Calculations on Li2TiTeO6 [Pnn2] (element: Li, temperature: 600, vacancies: 2) with PET-MAD, by classical dynamics yield a log₁₀ of the lithium self-diffusion coefficient (or its upper limit) from molecular dynamics with a universal machine-learning potential at 600 K with 2% of Li sites vacant of -6.81 cm²/s, a log10 partial ionic conductivity of lithium at 600 K with 2% of Li sites unoccupied (MD with a universal ML force field, value or upper bound) of -1.86 S/cm and an Ea for Li diffusion (2% Li-site vacancies, uMLIP-MD) of 0.19 eV.
Calculations on Cs2Li3TlO4 (cesium lithium thallium oxide) [Ibam] (element: Li, temperature: 600, vacancies: 2) with PET-MAD, by classical dynamics (remark: an upper limit) yield a log₁₀ of the lithium self-diffusion coefficient (or its upper limit) from molecular dynamics with a universal machine-learning potential at 600 K with 2% of Li sites vacant of -7.91 cm²/s and a log10 partial ionic conductivity of lithium at 600 K with 2% of Li sites unoccupied (MD with a universal ML force field, value or upper bound) of -3.19 S/cm.
With PET-MAD, by classical dynamics, we obtain for Li3(SO4)Cl [P4/nmm] (element: Li, temperature: 600, vacancies: 2) a log₁₀ of the lithium self-diffusion coefficient (or its upper limit) from molecular dynamics with a universal machine-learning potential at 600 K with 2% of Li sites vacant of -5.81 cm²/s, a log10 partial ionic conductivity of lithium at 600 K with 2% of Li sites unoccupied (MD with a universal ML force field, value or upper bound) of -0.68 S/cm and an Ea for Li diffusion (2% Li-site vacancies, uMLIP-MD) of 0.46 eV.
Calculations on RbLiSc2O4 (rubidium lithium scandium oxide) [R3m] (element: Li, temperature: 600, vacancies: 2) with PET-MAD, by classical dynamics (remark: an upper limit) yield a log₁₀ of the lithium self-diffusion coefficient (or its upper limit) from molecular dynamics with a universal machine-learning potential at 600 K with 2% of Li sites vacant of -6.39 cm²/s and a log10 partial ionic conductivity of lithium at 600 K with 2% of Li sites unoccupied (MD with a universal ML force field, value or upper bound) of -1.91 S/cm.